Simulation summary

Nb3Cr (Fm-3m, #225), (110) surface, slab thickness = 6.7 Å by SOGGA -> electron work function 4.6 eV
Nb2F5 (Im-3m, #229), neutral missing niobium atom, periodic cell with 42 atoms by HSEsol (remark: doubtful: the average over energy may be far from the value at the Fermi level itself, and can even change the other way) -> electronic density of states near the Fermi level (within about 0.4 eV) 0.199 states/eV per atom
β-polonium, (10-11) surface, slab thickness = 13.1 Å by r²SCAN (remark: doubtful) -> E_surf 0.2 J m⁻²
Sr4Mg5La (P4/mmm, #123), (110) surface, slab thickness = 8.6 Å by HSE (remark: doubtful: it includes the strain energy of another functional's geometry) -> E_surf 0.5 J m⁻²
Sn4PtS9Se (Cm, #8), freestanding sheet, layer count 2 by rVV10 -> theoretical band gap 1.2 eV
AgCu2AlIn3 (Amm2, #38) by r²SCAN -> E_form 0.1 eV atom⁻¹
BaZn2Bi2 (P-3m1, #164) by rev-vdW-DF2 -> electronic density of states near the Fermi level (within about 0.4 eV) 0.127 states/eV per atom
KAuS3 (C2/c), Sr substituting for K, 1 in 6 by optB88-vdW (remark: doubtful: it includes the strain energy of another functional's geometry) -> ΔE_sub -0.5 eV
AuCu2Sn3 (P-3m1) by r²SCAN -> electronic density of states near the Fermi level (within about 0.4 eV) 0.307 states/eV per atom
V4Mo (R-3m), (0001) surface, 13.0 Å film by r2SCAN-L (remark: doubtful: it includes the strain energy of another functional's geometry) -> E_surf 3.1 J m⁻²
MoPt3 (Pmmm), (110) surface, 9.0 Å film by r²SCAN -> E_surf 1.9 J m⁻²
Nb2RuCo3 (P63/mmc), (10-10) surface, 4.1 Å film by GGA-PBEsol -> electronic density of states near the Fermi level (within about 0.2 eV) 1.441 states/eV per atom, spin polarisation near the Fermi level 12.38 %, maximum local spin moment 0.558 μ_B
Cu2RhTi2Al (I4/mmm, #139) by r²SCAN (remark: doubtful: the cell and its end members may not have kept one structure) -> energy of mixing ΔE_mix (reference states: Cu2RhAl3 and Cu2RhTi3, both in space group P4/mmm) -72.56 meV per atom
YGe3 (Cmcm, #63), (110) surface, slab thickness = 7.8 Å by HISS -> theoretical band gap 0.0 eV
Sn3PtSSe7 (P1, #1) by SCAN0 (remark: doubtful) -> theoretical max. energy gap near E_F 1.538 eV, theoretical gap between the highest occupied and lowest unoccupied levels 1.538 eV
HfTaSi2C4 (P3m1) by r²SCAN -> mean atomic volume 13 Å3/atom
Co4Ni (I4/m), (110) surface, 11.6 Å film by r²SCAN -> electronic density of states near the Fermi level (within about 0.2 eV) 0.809 states/eV per atom, spin polarisation near the Fermi level -71.46 %, maximum local spin moment 2.114 μ_B
SrAuAg (Pnma, #62), lanthanum substituting for strontium, sublattice concentration 1/8 by r²SCAN -> ΔE_sub -0.1 eV
Al4PAsSb2 (Cm), (010) surface, 10.4 Å film by HSEsol -> theoretical E_g (direct) 1.396 eV
SbTeCl, neutral Sb vacancy in a sheet, 36-atom cell, from the pure elements by PET-OMat-S (machine-learned potential) -> ΔE_f 1.6 eV
Ag2PdCoF6 (P-1) by PBEsol+U -> maximum local spin moment 2.727 μ_B
PdAu4Ag4 (I4/mmm) by MACE-MPA-0 (machine-learned potential) -> E_form -0.1 eV atom⁻¹
TiRh2 (Pnma, #62) by r2SCAN-L (remark: doubtful: it includes the strain energy of another functional's geometry) -> E_form -0.7 eV atom⁻¹
Ta4MoS3Se7 (Cm, #8), antimony substituting for sulfur (site 1 of 3), sublattice concentration 1/9 by DFT-LDA -> electronic density of states near the Fermi level (within about 0.4 eV) 0.556 states/eV per atom
BaMgO2 (Pnma), (001) surface, 18.0 Å film by HSE -> theoretical band gap 4.3 eV
Zn2Sn2NAs3 (C2, #5), mercury substituting for zinc, sublattice concentration 1/8 by GGA-PBEsol -> theoretical gap between the highest occupied and lowest unoccupied levels 0.000 eV
Ti2CoNi3Al10 (Amm2, #38) by EAM (force field) (remark: doubtful: it relaxed to a cell whose proportions differ from the given one's by over 8%) -> aggregate shear-wave velocity V_S 2.846 km s⁻¹, elastic-constant Debye temperature T_D 379.8 K
La4BiAs2 (P2_1/m, #11), aluminum substituting for arsenic, sublattice concentration 1/8 by HISS -> electronic density of states near the Fermi level (within about 0.4 eV) 0.602 states/eV per atom
VSi2O6 (C2/c, #15), (001) surface, slab thickness = 5.0 Å by r2SCAN+rVV10 -> magnetic moment per atom 0.1 μB per atom
Ti3Pt3Ge2Si (Imm2) by HSE (remark: doubtful: it includes the strain energy of another functional's geometry) -> E_form -1.1 eV atom⁻¹
Fe2PdNi6, (001) slab, with a thickness of about 7 Å, orientation given in the ordered crystal's own axes by GGA-PBEsol -> magnetic moment per atom 1.1 μB per atom
Nb5Se4 (I4/m), (001) surface, 6.8 Å film by r²SCAN -> E_surf 1.3 J m⁻²